Calculated properties

Task: estimate the HSE result for Ca replacing Y adjacent to F replacing O in cubic Y2O3 (charge -1, spin 1/2, on the Y site with 6 O at a mean 2.28 Å, about C1 symmetry, nucleus: Y with 6 O at 2.24 to 2.38 Å, 3.82 Å from the atom with the most spin) (remark: hardly checked against measurements for such a metal; the orbital term is left out, and may be large; the isotropic part lacks core polarization).
Answer: ⁸⁹Y hyperfine A-tensor eigenvalue of smallest magnitude -20.7 MHz, intermediate-magnitude principal component of A(⁸⁹Y) -21.9 MHz and largest-magnitude principal component of A(⁸⁹Y) -29.6 MHz

Task: estimate the r2SCAN with HSE06 band edges result for Sr replacing Li in ferroelectric LiTaO3 (R3c, #161) (chemical potentials referenced to the elemental phases) (remark: not checked against measurements).
Answer: formation energy with the Fermi level at midgap -1.35 eV and energetically most favorable charge state, Fermi level halfway between VBM and CBM 1 e

Task: estimate the RPBE result for AlSb (F-43m) (in tension along [100], other stresses relaxed) (remark: the same calculation in r2SCAN missed its lab check).
Answer: ideal strength in tension (first peak of the true stress vs. strain curve) 13.6 GPa

Task: estimate the r2SCAN+rVV10 result for the reaction Ti(NMe2)4 → Ti(NMe2)3* + NMe2* (dissociative adsorption) on bare InP(110) surface (1.47 nm² slab cell).
Answer: change in the pre-reaction adsorption energy on including ZPE 0.03 eV and ZPE correction to the reaction energy, separated reactants → product 0.01 eV

Q: What does DD-RSH-CAM give for Li replacing Al in In3AlAs4 (P-43m, #215) (ordered alloy) (remark: a further charge may be stable)?
A: The highest stable charge state is 0.00 e and the lowest stable charge state is -2 e.

Task: estimate the HSE result for Co replacing Si in zinc-blende SiGe (F-43m, #216) (an ordered alloy, charge -2, spin 3/2, about Td symmetry, nucleus: Si with 4 Ge at 2.40 to 2.41 Å, 5.53 Å from the atom with the most spin, mean of 6 alike) (remark: the isotropic part lacks core polarization).
Answer: smallest-magnitude principal value of the ²⁹Si hyperfine tensor -0.32 MHz, ²⁹Si principal hyperfine coupling constant (intermediate in magnitude) -0.36 MHz and ²⁹Si HF tensor principal value A_ii (largest in magnitude) -0.61 MHz

Task: estimate the GGA-PBEsol result for bismuth as a solute on the (110) face of Mo (Im-3m, #229) (unreconstructed vicinal (5 4 -1) surface, steps along [1-11], terrace width 11.5 Å, one Bi per 8.1 Å of step length, Bi adatom attached to the step) (remark: converged only to about 0.04 eV).
Answer: work function change relative to the clean surface -0.02 eV

Task: estimate the HSE result for N on Ge's site next to Si on Ge's site in diamond-cubic Ge (Fd-3m) (at the measured lattice, charge 0, spin 1/2, about Cs symmetry).
Answer: total spin population on the Ge atoms 0.90 electrons, total spin population on the N atoms 0.09 electrons and total spin population on the Si atoms 0.01 electrons

Task: estimate the r2SCAN+rVV10 result for layered hexagonal phase of AlN containing beryllium at 4.17% and silicon at 4.17% of the cation sites, constrained to stay flat (fully relaxed Al44Be2Si2N48 supercell, one special quasi-random structure).
Answer: effective CN of N 4.6 and mean bond length at N sites 1.929 Å

Task: estimate the RPBE//rev-vdW-DF2 result for CHNH* → CNH* + H*, Al/Cu-terminated θ-CuAl2(101) (remark: not checked against measurements).
Answer: reaction energy relative to isolated adsorbed species, without coadsorbate interactions 0.70 eV

Q: What does r2SCAN+rVV10 give for the reaction O-Al(NMe2)2* + H2O → O-Al(NMe2)(OH)* + HNMe2 (co-reactant's ligand exchange; following O-H* + Al(NMe2)3 → O-Al(NMe2)2* + HNMe2; the grafted Al is bonded to one O and one OH of the surface) on α-Al2O3(0001) hydroxylated to 15.3 bridging OH/nm² (periodic cell with a 1.37 nm² cross section) (remark: this method missed its lab check on barriers)?
A: The activation energy from an intermediate is 0.33 eV, the energy of the activated complex with the isolated reactants taken as zero is -0.41 eV, the backward activation energy from the adsorbed product complex is 1.07 eV and the effective activation barrier E_eff (maximum height of any state above any preceding state, desorption included) is 0.85 eV.

Task: estimate the rev-vdW-DF2 result for the band of the Si-O stretch of OH bonded to Si (mixed with the motion of the slab's own bonds; 2 modes per cell) at the reacting site after the step O-HfI3* + H2O → O-HfI2(OH)* + HI (earlier: HfI4 binds at O-H and loses I as HI) on α-cristobalite SiO2(101) with 4.9 single silanols per nm² (1.6 nm² cell) (remark: such values missed their lab check in r2SCAN+rVV10; the product may have lower forms).
Answer: intensity-weighted mean harmonic frequency 952 cm⁻¹

Task: estimate the HSE06 ΔSCF on r2SCAN geometries result for a substitutional Ge atom adjacent to a substitutional N atom in cubic diamond (C) (charge +1, atom: Ge with 3 C at 1.76 Å and 1 N at 1.79 Å, part of the defect) (remark: such values missed their lab check; one k-point can split like atoms by about 0.3 eV).
Answer: Ge 2p core-level binding energy shift relative to substitutional Ge on the C site in charge state 0 1.79 eV

Q: What does r2SCAN+rVV10//rev-vdW-DF2 give for AlH(CH3)2* → AlH(CH3)* + CH3* on Al/Ni-terminated NiAl(110) with 22.4 Ni/nm² preadsorbed (simulation cell of 0.94 nm² in the surface plane) (remark: the same calculation in rev-vdW-DF2 missed its lab check on clean surfaces' barriers; the surface itself rearranges; may include the slab's own magnetism)?
A: The transition-state energy referenced to the vapour-phase reactant is -2.76 eV and the E_TS(covered) − E_TS(clean), both relative to the gas phase is -0.99 eV.

Task: estimate the r²SCAN result for a Rh interstitial in TiTaN2 (I41/amd, #141) (ordered alloy).
Answer: Rh Bader charge -0.18 e, atomic magnetic moment of rhodium 0 μ_B, relaxation volume 24.2 Å3, closest Rh-N contact 1.98 Å and closest Rh-Ti contact 2.19 Å

Q: What does ωB97X-D3(BJ) give for an intermediate in the insertion MoBr4(g) + SiF2(g) → Mo(SiBrF2)Br3(g) (on the triplet surface, with both reactant-side and product-side bonds)?
A: The distance between the Mo and Br atoms whose bond is broken in the reaction is 2.56 Å, the MBO of the Mo–Br bond that breaks in the reaction is 0.70, the Mo–Si separation for the bond created by the reaction is 2.41 Å, the bond order (Mayer) of the Mo–Si bond formed on going from reactants to products is 0.94, the Si–Br separation for the bond created by the reaction is 2.39 Å and the bond order (Mayer) of the Si–Br bond formed on going from reactants to products is 0.71.

Q: What does r2SCAN+rVV10 give for an isolated slab with 6 metal-atom layers built from bulk P21/c ZrO2 in the (-111) orientation (bare slab, 1 La substituting Zr plus 1 F substituting O per 44 Å², dopants in the outermost cation plane) (remark: not checked against measurements)?
A: The minimum separation d_min between lanthanum and fluorine atoms is 3.62 Å and the mean per-bond change in bond vector at large distances from the dopants is 0.01 Å.

Task: estimate the rev-vdW-DF2 result for the reaction Sc(cyclo[C(CH2)CHCHCHCH])(MeCp)* → Sc(MeCp)* + cyclo[C(CH2)CHCHCHCH]* on Sc/Si-terminated ScSi(010) (axes c < a < b) (remark: DFT didn't follow the whole path).
Answer: scandium-carbon distance in the activated complex (bond being broken) 3.55 Å, abs(ν_imag) at the TS, rigid slab 56 cm⁻¹, Bader charge on the adsorbate in the transition state (net) -1.11 e and ZPE correction to the forward barrier -0.10 eV

Task: estimate the r2SCAN+rVV10 result for tetragonal (P42/nmc) ZrO2 with Ge on 6.25% of the cation sites and Ce on 6.25% of the cation sites (stress-free, one quasi-random Zr28Ge2Ce2O64 cell).
Answer: Born effective charge Z* of Ge (average) 3.81 e, Born effective charge Z* of Zr (average) 5.46 e, Born effective charge Z* of Ce (average) 5.44 e and Born effective charge Z* of O (average) -2.68 e

Q: What does binary-encounter-Bethe (BEB) theory on G0W0 levels//ωB97X-D3(BJ) give for gaseous Al(MeCp) (name: (methylcyclopentadienyl)aluminium) (remark: not checked against measurements)?
A: The electron-impact TICS at 8 eV is 0.0412 Å², the electron-impact TICS at 10 eV is 1.16 Å², the electron-impact TICS at 12 eV is 2.59 Å², the electron-impact TICS at 15 eV is 4.79 Å², the electron-impact TICS at 20 eV is 8.89 Å² and the electron-impact TICS at 30 eV is 14.3 Å².

Task: estimate the r2SCAN+rVV10 result for the Fe(001)/P4mm-PbTiO3(001)/Fe(001) junction in short circuit (17 cation planes terminated by PbO, bcc Fe strained to the film's in-plane lattice, abrupt single-domain, planes counted from the interface the polarization points away from) (remark: not checked against measurements).
Answer: mean cation Bader charge q_Bader in cation plane 7 1.43 e, mean cation Bader charge q_Bader in cation plane 8 2.30 e, mean cation Bader charge q_Bader in cation plane 9 1.43 e, mean cation Bader charge q_Bader in cation plane 10 2.30 e, mean cation Bader charge q_Bader in cation plane 11 1.43 e and mean cation Bader charge q_Bader in cation plane 12 2.30 e

Task: estimate the RPBE on rescaled PBEsol geometries result for the solute In on the (111) surface of Ir (Fm-3m) (unreconstructed, with the B step (close-packed, with a triangular microfacet), on the vicinal (332) surface with terraces 12.5 Å wide, one In per 8.1 Å of step, relative to In in place of a top-layer Ir atom in the terrace's middle) (remark: not checked against measurements).
Answer: site energy E_site of an impurity substituting for a host Ir atom in the step-edge row -0.56 eV, relative energy of the solute on a first-layer Ir lattice site at the base of the step 1.30 eV, site energy of the solute adsorbed at the step, with a bulk reservoir for the extra iridium atom -0.36 eV and relative energy of the adatom-on-terrace configuration (additional Ir atom taken at the bulk energy per atom) 0.16 eV

Task: estimate the HSE result for an N vacancy plus F close to the interface between Si3N4 and a polar face of Al0.25Ga0.75N (1.2 Å into amorphous Si3N4 from interface 1 (metal-polar Al0.25Ga0.75N(0001)/Si3N4)) (remark: one site in one model; shallow levels aren't counted).
Answer: equilibrium charge state with E_F = E_VBM of Al0.25Ga0.75N 2 e and stable defect charge state at E_F = E_C of Al0.25Ga0.75N 0.00 e

Q: What does r2SCAN with half a core hole give for an O atom (neighbours In at 2.13 Å (which has 4 O), In at 2.21 Å (5 O), In at 2.38 Å (6 O), In at 2.40 Å (5 O); 2.5 Å from the defect) at an O vacancy (charge +2; the missing O was bonded to 4 In; nearest metals In at 2.3 Å, In at 2.5 Å, In at 2.5 Å, In at 3.1 Å and In at 3.6 Å) in amorphous In-Ga-Zn oxide (In:Ga:Zn = 10:1:1) (remark: such values missed their lab check; a learned potential made the glass)?
A: The oxygen K-edge absorption threshold shift ΔE relative to the same atom in the absence of the defect is -0.11 eV and the E_centroid(with defect) − E_centroid(without defect) for the same atom's O K-edge absorption is -0.44 eV.

Task: estimate the r2SCAN molecular dynamics result for the recoil ejection of WH from the surface of initially bare W(110), then modified (added H: 28.3 per nm²) (kick along the outward normal to the group WH as a whole, which has 10 W-W and 4 W-H bonds to the surface and whose W lies 1.73 Å below the highest atom, 0.85 nm² cell at 0 K, one trajectory after a recoil of 11.28 eV, the departing fragment being the kicked atoms with any ligands that hung on them, less any that have broken away).
Answer: μ of the departing fragment within its integration spheres at 178.2 fs 1.89 μ_B, μ of the departing fragment within its integration spheres at 249.14 fs 1.84 μ_B, μ of the departing fragment within its integration spheres at 332.56 fs 1.88 μ_B and μ of the departing fragment within its integration spheres at 420.19 fs 1.91 μ_B

Q: What does r2SCAN on HSE06 geometries give for C on Si's site next to In on Si's site in diamond cubic Si (Fd-3m) (charge 0, spin 1/2, about Cs symmetry, nucleus: Si with 3 Si at 2.33 to 2.35 Å and 1 In at 2.56 Å, 4.05 Å from the atom with the most spin) (remark: the cell is far too small for this state)?
A: The net unpaired spin inside the atomic Voronoi polyhedron is 0.008 electrons.

Task: estimate the r2SCAN ΔSCF on HSE06 geometries result for a Zn atom (bonded to 3 O at 1.92 to 2.06 Å, 1 Zn at 2.44 Å and 1 In at 2.95 Å; 1.5 Å from the defect's centre; 5.4 Å into the amorphous In3GaZn2O8 from the interface) at an O vacancy (charge 0; 5.2 Å into the amorphous In3GaZn2O8 from the interface) in a stack of amorphous Al2O3 on amorphous In3GaZn2O8 (remark: atoms' shifts narrowly missed their lab check; one small model of the interface).
Answer: Zn 2p core-level shift with respect to the mean binding energy in the interior of a-In3GaZn2O8 without the defect 0.17 eV

Task: estimate the RPBE//rev-vdW-DF2 result for the reaction MoOBr* → MoBr* + O* on Mo/N-terminated β-Mo2N(001) (remark: this method puts whole depositions too far uphill).
Answer: reaction energy relative to isolated adsorbed species, without coadsorbate interactions 1.17 eV

Task: estimate the HSE06 on r2SCAN geometries result for a Ga atom (bonded to 5 O; 3.92 Å from the defect) at an O vacancy (charge 0; the missing O was bonded to 2 In and 1 Ga; nearest metals In at 1.8 Å, Ga at 1.8 Å, In at 2.5 Å, Ga at 3.6 Å and Ga at 3.6 Å) in amorphous indium-gallium oxide (1:2 In:Ga) (remark: such values missed their lab check; a learned potential made the glass).
Answer: ⁷¹Ga C_Q 17.1 MHz

Q: What does optB88-vdW//rev-vdW-DF2 give for the reaction Ti(N(CH3)2)3(Cp)* → Ti(cyclo[CCHCHCHCH])(N(CH3)2)3* + H* on Si-terminated C54-TiSi2(111) precovered with 7.7 CH3 per nm² (simulation cell of 1.82 nm² in the surface plane) (remark: the same calculation in rev-vdW-DF2 missed its lab check on clean surfaces' barriers; the barrier may be too high, as the path starts above the reactants' lowest state; the surface itself rearranges; the layer rearranges into a higher form than its reference, and a lower one may exist; the clean surface was searched harder than the layer; it binds differently on the clean surface)?
A: The E_TS(covered) − E_TS(clean), both relative to the gas phase is 2.38 eV.

Task: estimate the r2SCAN+rVV10 result for Tb:HfO2 in the non-polar Pbcn phase, with Tb on 6.25% of cation sites and compensating V_O on 1.56% of O sites (fully relaxed Hf30Tb2O63 supercell, one special quasi-random structure) (remark: not checked against measurements).
Answer: shortest cell edge in the pseudocubic setting 4.968 Å, middle pseudocubic lattice parameter 5.196 Å and largest pseudocubic lattice parameter 5.632 Å

Task: estimate the r²SCAN result for an O atom (bonded to 2 In, 1 Ga and 1 Zn; 2.82 Å from the defect) at an O vacancy (charge 0; the missing O was bonded to 1 Ga and 3 Zn; nearest metals Zn at 1.2 Å, Ga at 1.9 Å, Zn at 2.3 Å, Zn at 2.6 Å and Zn at 3.6 Å) in amorphous In-Ga-Zn oxide (In:Ga:Zn = 2:1:2) (remark: such values missed their lab check; a learned potential made the glass; the sign means little, as η is near 1).
Answer: ¹⁷O quadrupolar coupling constant C_Q 1.84 MHz and asymmetry η_Q of the quadrupole coupling tensor 0.92